1. single Ne atom on a freestanding 1H-WS$_{2}$ monolayer with one S vacancy in the top surface: r2SCAN+rVV10 (remark: r2SCAN+rVV10 missed its lab check on the few such cases measured) ΔE$_{TS}$ for permeation (vs. free gas) 9.16 eV, adsorption energy (in its physisorption well on the upper side, negative if bound) -0.088 eV, barrier to pass through the sheet from its physisorption well on the upper side 9.25 eV
2. one H2 molecule on free-standing graphene with a six-atom hole (one ring): rev-vdW-DF2 on r2SCAN+rVV10 geometries (remark: r2SCAN+rVV10 missed its lab check on the few such cases measured; one such state, which may not be the lowest) energy relative to the free gas (dissociated and chemisorbed) -5.28 eV
3. one H2 molecule on free-standing monolayer h-BN with a single N vacancy, the relaxed defect's two sides differ, and one is called the upper: HSE06-D3(BJ) on r2SCAN+rVV10 geometries (remark: r2SCAN+rVV10 missed its lab check on the few such cases measured; one such state, which may not be the lowest) energy relative to the free gas (dissociated and chemisorbed) -1.65 eV
4. one He atom on free-standing graphene with a Stone-Wales defect: r2SCAN+rVV10 (remark: r2SCAN+rVV10 missed its lab check on the few such cases measured) ΔE$_{TS}$ for permeation (vs. free gas) 5.45 eV, physisorption energy (negative if bound) -0.017 eV, permeation barrier from the physisorbed state 5.47 eV
5. one He atom on free-standing monolayer 1H-MoS2 with one Mo vacancy: RPBE-D3(0) on r2SCAN+rVV10 geometries (remark: r2SCAN+rVV10 missed its lab check on the few such cases measured; partly strain, at r2SCAN+rVV10's lattice constant) ΔE$_{TS}$ for permeation (vs. free gas) 1.52 eV, permeation barrier from the physisorbed state 1.54 eV, height of the highest peak of the crossing energy profile above the well within the opening 0.75 eV
6. one Ne atom on free-standing monolayer h-BN with a six-atom hole (one ring) whose 6 rim atoms each carry one H: rev-vdW-DF2 on r2SCAN+rVV10 geometries (remark: r2SCAN+rVV10 missed its lab check on the few such cases measured; partly strain, at r2SCAN+rVV10's lattice constant) ΔE$_{TS}$ for permeation (vs. free gas) 0.72 eV, permeation barrier from the physisorbed state 0.76 eV
7. one He atom on free-standing monolayer 1H-WS2 with two S vacancies, one in each face and as close as they can be: HSE06-D3(BJ) on r2SCAN+rVV10 geometries (remark: r2SCAN+rVV10 missed its lab check on the few such cases measured; bonds of the sheet break open; partly strain, at r2SCAN+rVV10's lattice constant) ΔE$_{TS}$ for permeation (vs. free gas) 4.74 eV, permeation barrier from the physisorbed state 4.77 eV
8. one Ne atom on free-standing monolayer 1H-MoS2 with O in place of one S of the upper face: rev-vdW-DF2 on r2SCAN+rVV10 geometries (remark: r2SCAN+rVV10 missed its lab check on the few such cases measured; bonds of the sheet break open; new bonds form within the sheet; partly strain, at r2SCAN+rVV10's lattice constant) ΔE$_{TS}$ for permeation (vs. free gas) 8.43 eV